Calculated properties

Compound; Space group; System; Theory; Remark; Result
InGaZnO4 (amorphous, low density, 5.53 g/cm³); -; "Ga atom (bonded to 5 O; 3.92 Å from the defect) at an O vacancy (charge 0; the missing O was bonded to 3 In and 1 Ga; nearest metals In at 1.7 Å, Ga at 1.8 Å, In at 2.4 Å, In at 2.6 Å and Zn at 3.3 Å)"; LAK on r²SCAN geometries; "such values missed their lab check; a learned potential made the glass"; ⁷¹Ga NMR quadrupolar coupling parameter C_Q 14.2 MHz
gas-phase reaction GaMe3 + H2S → GaMe2(SH) + CH4; -; -; ωB97M-V//PBE0-D3(BJ); "not checked against measurements; the barrier from the reactants' complex may be much higher"; "Δ‡H (one step, 298 K, from separated reactants) 52.2 kJ/mol; GTS − ΣG(separated reactants) at 298 K and 1 bar, one step 97 kJ/mol; GTS − ΣG(separated reactants) at 500 K and 1 bar, one step 126 kJ/mol; GTS − ΣG(separated reactants) at 700 K and 1 bar, one step 155 kJ/mol"
rocksalt hafnium nitride; -; -; RPBE; "not checked against measurements; the phonons aren't converged"; "EPC constant λ 0.819; transport electron-phonon coupling constant λtr 1.10; Allen-Dynes logarithmic average phonon frequency 22.8 meV"
SiO2(101) (α-cristobalite, single SiOH: 4.9 nm⁻²); -; "C atom (in C3H11HfO6Ti; bonded to 3 H and O; one of 3 alike) of the adsorbed product of the step Hf-O-H* + Ti(OMe)4 → Hf-O-Ti(OMe)3* + MeOH (earlier: HfCl4 binds at O-H and loses Cl as HCl, then H2O replaces the grafted group's Cl with OH, releasing HCl (three times)), adsorbed at a surface density of 0.61 × 10¹⁴ per cm²"; r²SCAN on r²SCAN+rVV10 geometries; the product may have lower forms; "ground-state QTAIM charge of C 0.55 e; net Bader charge of the core-ionized carbon atom, core-hole charge included -0.55 e; gain in QTAIM electron population of the adsorbate due to the core hole (exaggerates the charge transfer) 0.07; full span of initial-state C 1s XPS shifts within the set of like atoms (highest − lowest) 0.45 eV"
zincblende aluminum arsenide; #216; carbon-on-aluminum substitution, neutral charge state with 1 unpaired electron; HSE06 (partly with r²SCAN force constants) + T-matrix and Boltzmann transport; "the same calculation in r2SCAN missed its lab check; leaves out scattering by the defect's spin or reorientation; the change in the bonds probably reaches beyond the atoms calculated; from a small supercell, whose images affect the defect strongly"; "concentration of defects at which the phonon thermal conductivity at 300 K falls by 10% 9.6e+18 cm⁻³; concentration of defects at which the phonon thermal conductivity at 300 K falls by 50% 1.3e+20 cm⁻³"
gaseous MoO2Cl(NEtMe)⁺; -; doublet, cation of: chloro(ethylmethylamido)dioxomolybdenum; ωB97X-D3(BJ); the ion is at best metastable; "lowest Hirshfeld spin population on a single O atom 0.00; maximum Hirshfeld atomic spin population for O 0.06; unpaired spin population on chlorine from Hirshfeld analysis 0.01; Hirshfeld spin population on the NEtMe ligand 0.93"
a-ZrO2; -; reaction Zr-O + H2 → Zr-H + H-O of one molecule with one Zr-O bond, single site chosen for a low-energy product: bond length 2.16 Å, Zr under attack bound to 6 O, departing O bound to 3 Zr with angles of 101° and 102° to that bond; PBE0-D3(BJ) on r²SCAN+rVV10 geometries; "the same calculation in r2SCAN+rVV10 missed its lab check on reaction energies; a learned potential made the glass; other bonds change too; the search is unsure in glasses with a metal; the attacked bond doesn't fully break; includes a lasting rearrangement of the glass"; ΔEr with respect to the isolated gas molecule and the empty glass host (exothermic if < 0) 0.18 eV
otherwise H-terminated Ge(001)-2×1 with −1.5% in-plane strain; -; reaction Cl* + H* → HCl(g) (recombinative desorption) with one atom from each of two neighbouring top atoms that aren't dimerised (GeH-Cl and GeH-H), in-plane supercell area 2.48 nm²; HSE06-D3(BJ)//r²SCAN+rVV10 with a ωB97M-V cluster correction; not checked against measurements; "ΔE_rxn (separated products) 0.58 eV; surface reaction energy excluding product desorption 0.42 eV; energy needed to release the adsorbed product into the gas phase 0.15 eV"
AlN(0001), with NH2 on three in four of the top Al atoms and NH3 on the rest, carrying the product of Ru(tmm)(CO)3 → Ru(tmm)(CO)2* + CO; -; H2 adsorbed, 1.00 nm² cell; transition-state theory on HSE06-D3(BJ)//r²SCAN+rVV10; "not checked against measurements; the polar slab has an unscreened field; the precursor's own reaction is doubtful"; "Arrhenius Ea for molecular desorption at 250 °C 0.00 eV; log10 of the first-order rate constant for molecular desorption in s⁻¹ at 150 °C 12.2; log10 of the first-order rate constant for molecular desorption in s⁻¹ at 250 °C 12.2; log10 of the first-order rate constant for molecular desorption in s⁻¹ at 350 °C 12.2; log10 of the first-order rate constant for molecular desorption in s⁻¹ at 450 °C 12.2"
strontium titanate (SrTiO3); #221; cubic perovskite phase, pure shear stress on the (001) plane in the [100] direction; DFT-r2SCAN; in r2SCAN the structure is unstable, or nearly so, even before it's strained; "shortest interatomic distance d(Sr–O) at the highest stress for pairs that were neighbours before straining 2.48 Å; length of the longest original Sr–O bond at the stress maximum 3.28 Å; shortest interatomic distance d(Ti–O) at the highest stress for pairs that were neighbours before straining 1.88 Å; length of the longest original Ti–O bond at the stress maximum 2.22 Å"
reaction Mo(C6H6)* → Mo(cyclo[CCHCHCHCHCH])* + H* on Si-terminated tetragonal MoSi2(112); -; -; r²SCAN+rVV10//rev-vdW-DF2; this method puts whole depositions too far uphill; surface reaction energy ΔE, each adsorbate in its own cell -0.24 eV
w-ZnO; -; (0001) film, biaxial strain ε = +1%, lowest-lying unconstrained +P to −P path found, 48 f.u.; HSE06 on r²SCAN+rVV10 geometries; not checked against measurements; ferroelectric switching barrier 56.9 meV per formula unit
bond scission in HCN* yielding CH* + N* on Si-terminated TiSi(210) (axes chosen so that b < c < a); -; -; optB88-vdW//rev-vdW-DF2; the same calculation in rev-vdW-DF2 missed its lab check; "ETS − EIS, with the adsorbed reactant as initial state 0.87 eV; saddle-point energy with respect to the gaseous reactant -0.85 eV"
SiO2 on the basal planes of 4H-SiC; -; "C atom (bonded to 1 O at 1.49 Å and 3 Si at 1.86 to 1.95 Å; 0.7 Å into the 4H-SiC from the interface at the C face (000-1) of 4H-SiC) in a stack"; r²SCAN ΔSCF on HSE06 geometries; "atoms' shifts narrowly missed their lab check; one small model of the interface"; C 1s CLS vs. mean BE inside 4H-SiC 1.72 eV
amorphous InGaZnO_x (In/Ga/Zn molar ratio 1/3/6); -; "O atom (bonded to 4 Zn; 3.52 Å from the defect) at interstitial H (charge -1; as a hydroxyl; nearest metals Zn at 2.4 Å, Zn at 2.5 Å, Zn at 2.6 Å, Ga at 2.6 Å and Zn at 3.0 Å)"; DFT-r2SCAN; "not checked against measurements; a learned potential made the glass; metals trap two of the electrons, and in HSE06 such forms are almost never as stable as charge +1; includes a lasting rearrangement of the glass; without the cell's charged background, about 0.2 eV higher per unit of positive charge; with the core hole its sign may differ"; "O 1s XPS binding energy shift (initial-state approximation) referenced to the mean of all O sites in the defect-free film 0.08 eV; O 1s binding energy shift in the initial-state approximation, relative to the same atom without the defect -0.42 eV"
e + HCOOH → OH + HCO+ + 2e (dissociative ionization, gas phase); -; parent molecule: formic acid; CCSD(T)//ωB97X-D3(BJ); -; thermochemical onset at 0 K 12.73 eV
alpha-calcium fluoride; -; nickel-on-calcium substitution; DFT-HSE06; this charge state isn't settled; "nearest-neighbour distance dNN of Ni (neighbour: F), charge +3 1.77 Å; Δr(Ni) from the lattice site, q = +3 0.10 Å; nearest-neighbour distance dNN of Ni (neighbour: F), charge +2 1.78 Å; Δr(Ni) from the lattice site, q = +2 0.00 Å; nearest-neighbour distance dNN of Ni (neighbour: F), charge +1 2.10 Å; Δr(Ni) from the lattice site, q = +1 0.00 Å"
otherwise H-covered Si(001)-2×1; -; reaction Ge2H6(g) → Ge2H5* + H* (dissociative adsorption) at neighbouring atoms of two dimers in one row (bare Si and bare Si), 2.36 nm² cell; r²SCAN+rVV10; the saddle may be that of another motion; "d(Ge–Si) at the TS (bond formed) 3.46 Å; d(H–Si) at the TS (bond formed) 1.71 Å; R(Ge-H) in the transition-state geometry, bond broken 1.71 Å; lower-bound estimate of the transition structure's imaginary frequency 31 cm⁻¹"
scandium-doped Hf0.5Zr0.5O2 in the polar Pca2_1 phase, Sc on 12.5% of cation sites with compensating V_O on 3.12% of O sites; -; (001) film, εxx = εyy = 0%, single SQS cell (Hf14Zr14Sc4O62); r²SCAN+rVV10; not checked against measurements; calculated bandgap energy (counting any defect levels) 4.09 eV
self-trapped holes (a peroxide at charge +2) in amorphous Ga-Zn oxide (Ga:Zn = 5:1); -; on atoms within a few Å of an O site at the top of the valence band, originally bonded to Ga at 1.86 Å, Zn at 1.96 Å, Zn at 1.97 Å, Ga at 2.14 Å, Fermi level at the conduction band minimum, against the perfect film; DFT-HSE06; "a learned potential made the glass; not checked against measurements, and a related check on crystals missed; a single hole may be bound too weakly; one site in one model"; E^f (q = +1) 2.57 eV
corundum (alumina); -; arsenic-on-aluminum substitution, uncharged; DFT-r2SCAN; -; "radial distance R of the 3 nearest O atoms from As 2.02 Å; spring constant along the As–O axis for each of the 3 nearest O atoms 3.3 eV/Å²; As–O distance (4th to 6th nearest O atoms) 2.14 Å; radial spring constant between arsenic and the 4th to 6th closest oxygen atoms 1.4 eV/Å²"
Σ37 (43-70)[0001] symmetric tilt grain boundary in hcp Ru; -; -; DFT-r2SCAN; may depend on the cell's size; maximum interstitial hole radius (hole center to nearest nucleus) 1.90 Å
the gas-phase reaction SeI → Se + I; -; -; a collision-limit estimate on ωB97M(2)//PBE0-D3(BJ); "not checked against measurements; spin-orbit coupling is treated only roughly"; "log10 of an upper bound on the high-pressure rate constant in s⁻¹ at 200 °C -6.2; log10 of an upper bound on the high-pressure rate constant in s⁻¹ at 300 °C -2.6; log10 of an upper bound on the high-pressure rate constant in s⁻¹ at 400 °C 0.0"
gaseous GeH2FCl⁻; -; doublet, anion of: chlorofluorogermane; ωB97X-D3(BJ); -; "net atomic charge of germanium in the Hirshfeld scheme 0.09 e; Hirshfeld charge on each H atom -0.11 e; net atomic charge of fluorine in the Hirshfeld scheme -0.38 e; net atomic charge of chlorine in the Hirshfeld scheme -0.49 e; unpaired spin population on germanium from Hirshfeld analysis 0.64; Hirshfeld spin density on each hydrogen atom 0.04"